{"formula": "Ga-doped a-Ti0.50Si0.50/Si contact (sample 14, dopant on Si site 4 in plane 3, with 4 Si neighbors)", "xc": "HSE06 with spin–orbit coupling", "segregation energy from the bulk [eV]": -1.07, "shift of the electron barrier [eV]": 0.328}
{"formula": "(10-11) grain boundary in ruthenium with oxygen occupying interstitial position 3", "xc": "LDA (SIESTA, unrelaxed, minimal basis)", "specific resistance [fΩ m²]": 0.5251}
{"formula": "substitutional Ga on Si site 10 (7 Ni and 2 Si neighbors) in the film of the amorphous Ni0.50Si0.50/Si contact (sample 3)", "xc": "r²SCAN (VASP, relaxed, force limit: 0.01)", "segregation energy from the bulk [eV]": -0.738, "shift of the electron barrier [eV]": 0.0219, "volume added by the dopant [Å³]": 1.23}
{"formula": "Σ13(510) Mo grain boundary with C at interstitial site 1 and C substituted at the loose site", "xc": "PET-MAD (a learned potential)", "segregation energy per defect [eV]": -0.309, "boundary energy [J/m²]": 1.29, "excess volume [Å]": 0.965}
{"formula": "As for Ge in the film (site 6, with 5 Ti and 2 Si as neighbours) at a contact of amorphous Ti0.50(Si,Ge)0.50 on Si0.5Ge0.5, sample 6", "xc": "HSE06 with spin–orbit coupling", "segregation energy from the bulk [eV]": -1.18, "shift of the electron barrier [eV]": -0.019}
{"formula": "substitutional Sb on Si site 1 (2 Ti and 2 Si neighbors) in the film of the amorphous Ti0.50Si0.50/Si contact (sample 12)", "xc": "r²SCAN (VASP, relaxed, spin orbit: False)", "segregation energy from the bulk [eV]": -1.12, "shift of the electron barrier [eV]": -0.0765, "volume added by the dopant [Å³]": 10.3}
{"formula": "Si hopping along O-Hf(for Si⁴⁺)-O at a Si(001)/SiO2 interface, model A (around 19: Si-O-Si 144° and 155°) at +0.7% strain", "xc": "PET-MAD (a learned potential)", "formation energy relative to the atom in crystalline Si [eV]": 3.24, "migration barrier [eV]": 1.29}
{"formula": "oxygen on -3%-strained Rh_ML/Os(0001)", "xc": "PET-MAD (a learned potential)", "O adsorption energy at 1/4 ML [eV]": -2.60, "O adsorption energy from 1/4 to 1/2 ML [eV]": -2.09, "O adsorption energy from 1/2 to 1 ML [eV]": -0.826, "upright O vibration at 1/4 ML [cm⁻¹]": 496}
{"formula": "oxygen on +9%-strained Fe_ML/Cu(111)", "xc": "r²SCAN (VASP)", "O adsorption energy at 1/4 ML [eV]": -3.88, "O adsorption energy from 1/4 to 1/2 ML [eV]": -3.21, "O adsorption energy from 1/2 to 1 ML [eV]": -1.85, "upright O vibration at 1/4 ML [cm⁻¹]": 412}
{"formula": "Sb for Si in plane 4 (site 1, with 1 Ge and 3 Si as neighbours) at a contact of amorphous Ti0.50(Si,Ge)0.50 on Si0.5Ge0.5, sample 21", "xc": "PET-MAD (a learned potential, unrelaxed)", "segregation energy from the bulk [eV]": -0.0563}
{"formula": "Ge hop in +8.0%-strained a-SiO2 (structure G, Si⁴⁺–O–Si⁴⁺ path across site 27, θ(Si–O–Si) = 131°)", "xc": "PET-MAD (a learned potential)", "energy change in the hop [eV]": 0.0549, "migration barrier [eV]": 0.871}
{"formula": "oxygen on Ru(0001), after 30 L of O2 at 400 K", "xc": "kinetic Monte Carlo on PET-MAD (a learned potential)", "oxygen coverage [ML]": 0.82}
{"formula": "C migration along O-Si⁴⁺-NH (NH substituting for O) at the Si(001)/SiO2 interface (model A, site 19, Si-O-Si angles 144° and 155°)", "xc": "PET-MAD (a learned potential)", "formation energy relative to the atom in crystalline Si [eV]": 3.76, "energy change in the hop [eV]": -1.30}
{"formula": "substitutional B on Si site 2 (1 Ti and 4 Si neighbors) in layer 2 of the a-Ti0.50Si0.50/Si interface (sample 26)", "xc": "a tunnelling model on r²SCAN (VASP, relaxed)", "log10 of the contact resistivity in Ω cm²": -8.63}
{"formula": "H3Si–SnH3 bond insertion by Si(SH)(SiH3)", "xc": "CCSD(T) at the basis limit", "insertion barrier [kJ/mol]": 13.89, "reaction energy [kJ/mol]": -177.35, "singlet-triplet gap of the attacker [kJ/mol]": 118.77}
{"formula": "Si diffusion step along the Si(I)-O-Si(III) bridge at the Si(110)-SiO2 boundary strained by +3.2% (structure C, across 29, 144° Si-O-Si angle)", "xc": "HSE06 (VASP, on relaxed structures)", "formation energy relative to the atom in crystalline Si [eV]": 2.29, "energy change in the hop [eV]": 0.870}
{"formula": "Mo Σ13(320) GB + S_i (site 1) + Mo vacancy (loose site) + S_Mo (tight site)", "xc": "LDA (SIESTA, on a learned potential's structure, single-ζ)", "specific resistance [fΩ m²]": 0.9916}
{"formula": "a Σ11(113) grain boundary in Cu with O in hole 1", "xc": "PET-MAD (a learned potential, grain ang: 20, relaxed ang: 14)", "segregation energy per defect [eV]": -0.486, "boundary energy [J/m²]": -0.389, "excess volume [Å]": 0.657}
{"formula": "Cu Σ11(332) GB with S substituted at its most open site", "xc": "LDA (CP2K, unrelaxed, minimal basis)", "specific resistance [fΩ m²]": 0.43}
{"formula": "interstitial Ga in the amorphous film of an a-Ti0.50(Si,Ge)0.50/Si0.5Ge0.5 contact (site 1, 1 Ti, 2 Ge and 2 Si neighbors, sample 12)", "xc": "r²SCAN (VASP, relaxed)", "segregation energy from the bulk [eV]": 0.155, "shift of the electron barrier [eV]": -0.163, "volume added by the dopant [Å³]": 5.22}
{"formula": "Σ27(115) CSL boundary in copper with interstice 1 occupied by Si and interstice 2 by H", "xc": "r²SCAN (our DFT code, relaxing)", "segregation energy per defect [eV]": 0.0619, "boundary energy [J/m²]": 0.923, "excess volume [Å]": 1.07, "specific resistance [fΩ m²]": 0.4199}
{"formula": "oxygen on +1%-strained W_ML/Ru(0001)", "xc": "BEEF-vdW (VASP)", "O adsorption energy at 1/4 ML [eV]": -3.95, "change in work function at 1/4 ML [eV]": 0.01}
{"formula": "Σ11(113) grain boundary in rhodium with sulfur occupying interstitial position 1", "xc": "LDA (CP2K, on a learned potential's structure)", "specific resistance [fΩ m²]": 0.6065}
{"formula": "a Σ11(332) grain boundary in Mo with its roomy atom taken out", "xc": "r2SCAN", "segregation energy per defect [eV]": -3.01, "boundary energy [J/m²]": 1.95, "excess volume [Å]": 0.239, "specific resistance [fΩ m²]": 0.8682}
{"formula": "P migration along Si²⁺-O-Si⁴⁺ at the Si(001)/SiO2 interface (model B, across site 14, Si-O-Si angle 143°)", "xc": "PET-MAD (a learned potential)", "formation energy relative to the atom in crystalline Si [eV]": 3.46, "migration barrier [eV]": 1.24}
{"formula": "a Σ11(113) grain boundary in Ir with Si in hole 1", "xc": "LDA (SIESTA, on a learned potential's structure, single-ζ)", "specific resistance [fΩ m²]": 0.7127}
{"formula": "Σ5(210) Ir GB with P_Ir at the compressed site", "xc": "PET-MAD (a learned potential)", "segregation energy per defect [eV]": -0.926, "boundary energy [J/m²]": 0.502, "excess volume [Å]": 1.06}
{"formula": "(10-11) grain boundary in ruthenium with interstitial carbon at both site 2 and site 3", "xc": "r2SCAN", "segregation energy per defect [eV]": -0.444, "boundary energy [J/m²]": -0.507, "excess volume [Å]": 0.908, "specific resistance [fΩ m²]": 0.8874}
{"formula": "Se substituting for Ge in atomic layer 1 (site 7, coordinated by 3 Ti, 1 Ge and 2 Si) in wide sample 2 of the interface between Si0.5Ge0.5 and amorphous Ti0.50(Si,Ge)0.50", "xc": "PET-MAD (a learned potential, unrelaxed)", "segregation energy from the bulk [eV]": -1.76}
{"formula": "N moving from one O to the next past their shared Si⁴⁺ in model A of non-crystalline SiO2 (around site 79, with Si-O-Si angles of 137° and 138°)", "xc": "PET-MAD (a learned potential)", "energy change in the hop [eV]": -0.169, "migration barrier [eV]": 2.17}
{"formula": "3-fold supercell of the Σ11(113) iridium boundary with S solute occupying the compressed lattice site", "xc": "PET-MAD (a learned potential)", "segregation energy per defect [eV]": -0.253, "excess volume [Å]": 0.559}
{"formula": "interfacial C hopping in Si(110)/SiO2 (model D, pathway Si⁰-Si¹⁺-O, entry 50: r(Si-Si) = 2.33 Å, θ(Si-O-Si) = 149°)", "xc": "PET-MAD (a learned potential)", "formation energy relative to the atom in crystalline Si [eV]": -0.0501, "migration barrier [eV]": 3.88}